First-principles data

r2SCAN+rVV10 run on Cd14SnSe16 (No. 8), anion: Se finished: ΔE_hydrolysis (to H2Se) = 0.46 eV per H₂O